formula & space group & case & theory & remark & result & lab value \\
\hline
CdAs$_{2}$O$_{6}$ & P$\bar{3}$1m & (10$\bar{1}$1) slab & HSE06, with the vacuum from r2SCAN+rVV10 & - & ionisation potential at the HSE06 level 9.26 eV; electron affinity χ of the lowest-energy surface calculated with HSE06 5.02 eV & - \\
Ge$_{4}$Se$_{7}$F$_{2}$ & C2 & (001) slab & HSE06, as a correction to r2SCAN+rVV10 & - & ionisation potential at the HSE06 level 7.82 eV; depth of the HSE06 conduction band minimum below the vacuum level 5.78 eV & - \\
CdZnSe2 & P-4m2 & (100) surface & HSE06, as a correction to r2SCAN+rVV10 & - & ionisation potential at the HSE06 level 6.18 eV; depth of the HSE06 conduction band minimum below the vacuum level 4.26 eV & - \\
NiNb$_{3}$F$_{18}$ & P$\bar{3}$c1 & (10$\bar{1}$0) slab & HSE06, as a correction to r2SCAN+rVV10 & the crystal distorts in a learned potential & ionisation potential at the HSE06 level 11.42 eV; electron affinity χ of the lowest-energy surface calculated with HSE06 8.05 eV & - \\
6H-SiC & - & (11$\bar{2}$0) slab, against: water & HSE06, as a correction to r2SCAN+rVV10 & - & ionisation potential at the HSE06 level 6.52 eV; depth of the HSE06 conduction band minimum below the vacuum level 3.60 eV & SiC (6H, P63mc): electron affinity 3.8 eV; SiC (cubic, F-43m): ionisation energy 7 eV (photoemission threshold) \\
Zn(OH)F & P$\bar{3}$m1 & (0001) slab & HSE06, as a correction to r2SCAN+rVV10 & - & ionisation potential at the HSE06 level 9.73 eV; electron affinity χ of the lowest-energy surface calculated with HSE06 4.53 eV & - \\
Gd2MgZrO6 & P21/c & (11-2) surface, against: GaAs & HSE06, as a correction to r2SCAN & - & ionisation potential at the HSE06 level 7.64 eV; depth of the HSE06 conduction band minimum below the vacuum level 1.50 eV & - \\
Li2Cr2O7 & Pnma & (001) surface & HSE06, as a correction to r2SCAN+rVV10 & about 0.4 eV less on a face of like energy & ionisation potential at the HSE06 level 9.27 eV; electron affinity χ of the lowest-energy surface calculated with HSE06 5.13 eV & - \\
3R-AgGaO$_{2}$ & - & (01$\bar{1}$2) slab & HSE06, as a correction to r2SCAN+rVV10 & - & ionisation potential at the HSE06 level 6.27 eV; electron affinity χ of the lowest-energy surface calculated with HSE06 4.16 eV & - \\
wurtzite BeTe & P6$_{3}$mc & (10$\bar{1}$0) slab, atoms: as cut, against: CdTe & HSE06, as a correction to r2SCAN+rVV10 & - & ionisation potential at the HSE06 level 5.17 eV; depth of the HSE06 conduction band minimum below the vacuum level 2.26 eV & - \\
TiMo$_{2}$O$_{7}$F$_{2}$ & C2/c & (001) slab & HSE06, as a correction to r2SCAN+rVV10 & from the mean of two faces 0.7 eV apart; the crystal distorts in a learned potential & ionisation potential at the HSE06 level 9.86 eV; electron affinity χ of the lowest-energy surface calculated with HSE06 6.81 eV & - \\
BeGeTeO6 & P42nm & (110) facet & HSE06, as a correction to r2SCAN+rVV10 & about 0.7 eV more on a face of like energy & ionisation potential at the HSE06 level 8.95 eV; electron affinity χ of the lowest-energy surface calculated with HSE06 5.35 eV & - \\
Cd(OH)Cl & P$\bar{3}$m1 & (0001) slab & HSE06, as a correction to r2SCAN+rVV10 & - & ionisation potential at the HSE06 level 8.87 eV; electron affinity χ of the lowest-energy surface calculated with HSE06 5.36 eV & - \\
Cd$_{2}$(OH)$_{2}$ClF & Pmc2$_{1}$ & (010) slab, against: Si & HSE06, as a correction to r2SCAN+rVV10 & - & ionisation potential at the HSE06 level 8.05 eV; depth of the HSE06 conduction band minimum below the vacuum level 3.93 eV & - \\
K$_{2}$Ba$_{3}$Hf$_{2}$O$_{5}$ClF$_{5}$ & P4/nmm & (001) slab, against: CdTe & HSE06, as a correction to r2SCAN & - & ionisation potential at the HSE06 level 5.83 eV; depth of the HSE06 conduction band minimum below the vacuum level 0.74 eV & - \\
Ca$_{2}$ErTaO$_{6}$ & Pc & (010) slab, against: GaAs & HSE06, as a correction to r2SCAN & 4f levels left out & ionisation potential at the HSE06 level 7.18 eV; depth of the HSE06 conduction band minimum below the vacuum level 1.04 eV & - \\